With HISS, we obtain for CrZr2TaC4 [Cmmm, no. 65] a D(E) averaged from about 0.4 eV below to about 0.4 eV above EF of 0.097 states/eV per atom, a spin polarization around the Fermi energy of 11.94 % and a highest spin moment of any atom of 2.768 μ_B.
Calculations on the neutral boron interstitial in Ta2CN [P-6m2, no. 187] (32-atom supercell) with vdW-DF-C09 yield a D(E) averaged from about 0.4 eV below to about 0.4 eV above EF of 0.385 states/eV per atom.
Calculations on a germanium-for-nitrogen substitution (4-fold site) in LaTaN2O [P2_1/m, no. 11] (1 out of 12) with HSE06 yield a ΔE_sub of 4.52 eV.
With PET-OMat-S (machine-learned potential), we obtain for a (11-20)-oriented surface of TaWMo2P4 [P3m1, no. 156] (d_slab = 4.8 Å) a γ_surf of 2.09 J/m².
Calculations on Fe4PtPd2Ni3 [P4mm, no. 99] with GGA-PBEsol yield an a-axis lattice constant of 2.602 Å and a unit cell dimension c of 18.03 Å.
With HSE06, we obtain for a (0 0 1)-oriented surface of CuIn2Sb2 [P2_1/c, no. 14] (d_slab = 5.6 Å) a calculated VBM–CBM gap of 0.00 eV.
With HSE06, we obtain for a scandium-for-zirconium substitution in ZrTiPd2Cu2In2 [P-4m2, no. 115] (1 out of 4) a D(E) averaged from about 0.4 eV below to about 0.4 eV above EF of 0.374 states/eV per atom.
Calculations on a neutral bismuth-site vacancy in Na3Ba3PBi2 [P31m, no. 157] (27-atom supercell) with r2SCAN+rVV10 (remark: doubtful: the moment doesn't fit the electron count, so bands are partly filled on this k-mesh) yield a total magnetization of the cell of 0.750 μ_B and a highest spin moment of any atom of 0.044 μ_B.
Calculations on Zn2STe [I-42d] with Stillinger-Weber (force field) yield a polycrystalline shear modulus in the Voigt-Reuss-Hill approximation of 34.50 GPa, an aggregate Young's modulus Y (VRH) of 91.88 GPa, an elastic modulus C11 of 121.1 GPa, an elastic modulus C12 of 68.10 GPa, an elastic modulus C13 of 77.36 GPa and an elastic modulus C33 of 134.7 GPa.
With HSE06, we obtain for Au2AgZn [P4/mmm, no. 123] (remark: doubtful: it includes the strain energy of another functional's geometry) a ΔEf of -0.17 eV atom⁻¹.
With GAM, we obtain for a neutral selenium-site vacancy (site 4 of 4) in Pb7SSe4Te2 [I4mm, no. 107] (28-atom supercell) a total magnetization of the cell of 0.000 μ_B and a highest spin moment of any atom of 0.000 μ_B.
Calculations on Nb5W4Mo [P4/mmm, no. 123] with GGA-PBEsol yield a cell volume per atom of 16.5 Å³ per atom.
With HSE06, we obtain for Mn2HfWO8 [Cmmm, no. 65] (remark: not the ground state) a calculated VBM–CBM gap of 2.54 eV.
Calculations on the (010) surface of Nb3Mo2Ru [Cmmm] (20.2 Å film) with r²SCAN yield a WF of 4.37 eV.
Calculations on neutral antisite magnesium on the nickel sublattice in MgNi2In [P4/mmm, no. 123] (vs. pure elements, 32 atoms/cell) with MACE-MPA-0 (machine-learned potential) yield a defect formation enthalpy ΔHf of 0.74 eV.
With GGA-PBEsol, we obtain for VNi2Si3 [P-4m2, no. 115] a bulk modulus B0 of 172 GPa.
Calculations on a (1 0 1)-oriented surface of TaNb2Ge2 [P4/mbm, no. 127] (d_slab = 9.4 Å) with GGA-PBEsol yield a D(E) averaged from about 0.2 eV below to about 0.2 eV above EF of 0.614 states/eV per atom.
Calculations on the (0001) surface of ZrZn3 [P63/mmc] (10.8 Å film) with GGA-PBEsol yield a γ_surf of 1.64 J/m².
With r²SCAN, we obtain for Ti8AlGa5 [C2/m, no. 12] a D(E) averaged from about 0.4 eV below to about 0.4 eV above EF of 0.506 states/eV per atom and an energy of mixing ΔE_mix (reference states: Ti4Al3 and Ti4Ga3, both in space group P6/mmm) of -5.625 meV atom⁻¹.
Calculations on a (1 1 0)-oriented surface of Ta3In [P4/mmm, no. 123] (d_slab = 7.2 Å) with GGA-PBEsol yield a WF of 4.80 eV.
With r²SCAN, we obtain for the (10-11) surface of Nb6Ni7 [R-3m] (4.1 Å film) a D(E) averaged from about 0.2 eV below to about 0.2 eV above EF of 1.209 states/eV per atom.
With optB88-vdW, we obtain for Pt3Sn4 [C2/m] (remark: doubtful: it includes the strain energy of another functional's geometry) a ΔEf of -0.29 eV atom⁻¹.
With optB86b-vdW, we obtain for a (1 0 0)-oriented surface of SnTe5 [P2/m, no. 10] (d_slab = 11.0 Å) a calculated VBM–CBM gap of 0.00 eV.
With r²SCAN, we obtain for a neutral scandium-site vacancy (14-fold site) in Sc2NiAl [Pmm2, no. 25] (vs. pure elements, 32 atoms/cell) a defect formation enthalpy ΔHf of 2.41 eV.
Calculations on YAgS2 [P3m1, no. 156] with GGA-PBEsol yield an elastic modulus C13 of 52.09 GPa, an elastic modulus C33 of 106.9 GPa, an elastic modulus C44 of 9.49 GPa, a Voigt-Reuss-Hill Poisson ratio ν_VRH of 0.378, a polycrystalline longitudinal sound velocity of 4.499 km/s and a speed of sound (shear waves, polycrystal) of 1.991 km/s.
With r²SCAN, we obtain for neutral antisite tellurium on the tin sublattice in Pb3SnSeTe3 [Pmm2, no. 25] (32-atom supercell) an avg. 1NN radial relaxation around the defect (+ outward, − inward) of 0.101 Å and a maximum host-atom displacement of 0.402 Å.
With r2SCAN+rVV10, we obtain for a tungsten-for-silicon substitution in zircon-type HfSiO4 (1 out of 8) a total magnetization of the cell of 2 μ_B and a highest spin moment of any atom of 0.826 μ_B.
Calculations on a neutral aluminum-site vacancy (site 2 of 4) in WMoPtAl9 [P312, no. 149] (vs. pure elements, 36 atoms/cell) with r²SCAN yield a defect formation enthalpy ΔHf of 1.52 eV.
With HSE06, we obtain for PtInF6 [P-1, no. 2] a D(E) averaged from about 0.4 eV below to about 0.4 eV above EF of 0.302 states/eV per atom.
With HSE06, we obtain for CsTlF2 [C2/m, no. 12] a cell volume per atom of 26.4 Å³ per atom.
With MACE-MPA-0 (machine-learned potential), we obtain for TaFePt2 [I4/mmm, no. 139] a cell volume per atom of 15.0 Å³ per atom.
With HSE06, we obtain for a (11-20)-oriented surface of rhombohedral V2O3 (d_slab = 9.5 Å) a net spin moment of 0.80 μB per atom.